DFT results

CdAlGaSe₃Te [P1], (100) biaxial strain, ε = -1.5% by r2SCAN meta-GGA => mean atomic volume 27.4 Å3/atom
RhNiCuIn [F-43m] by DFT (PBEsol) => lowest Γ-point phonon frequency excluding acoustic modes (imaginary reported as negative) 165.2 cm^-1
beta-BaHfP₂O₈ by DFT (PBEsol) => lowest Γ-point phonon frequency excluding acoustic modes (imaginary reported as negative) -52.06 cm^-1, mean electronic dielectric constant ε_∞ 3.080, zero-frequency electronic refractive index (directional average) 1.755, birefringence Δn (n_e − n_o) -0.003
Be₅STe₄ [Imm2] by PET-OMAD-S (machine-learned potential) => lowest Γ-point phonon frequency excluding acoustic modes (imaginary reported as negative) 67.42 cm^-1
CdSnTeO₆ [P312], at the lattice parameters of CdGeTeO₆ by r2SCAN meta-GGA => calculated E_g 2.76 eV
CdAgRhH₆ [F4̄3m] by DFT (PBEsol) => formation energy per atom 0.02 eV per atom
BeHgZnTe₃ [Imm2] by HSE06 hybrid DFT => cell length a 4.282 Å, cell parameter along the b axis 4.289 Å, lattice parameter c 18.67 Å, calculated density 6.372 g/cm3, ⟨d_NN⟩ 2.599 Å
CsCl-type CoGa, at a pressure of 6 GPa by SG4 (remark: without LO-TO splitting) => highest-frequency Γ mode without LO–TO splitting 262 cm^-1
In₂SrF₄ [I4/mmm] by vdW-DF-cx => calculated E_g 1.69 eV
PdFeOTe [P4/nmm], at a pressure of 3 GPa by r2SCAN meta-GGA (remark: doubtful: this method may have relaxed the cell to another structure than the given one) => D(E) averaged from about 0.2 eV below to about 0.2 eV above E_F 0.447 states/eV per atom, spin polarisation of the electronic states near the Fermi level -29.58 %, max. atomic spin moment m_s 3.804 Bohr magnetons
Ba₄SeTe₃ [Cmmm], (001) biaxial strain, ε = +0.8% by N12 => calculated E_g 1.64 eV
cubic BaMoO₃, (001) biaxial strain, ε = +1.2% by PBEsol+U => mean atomic volume 13.1 Å3/atom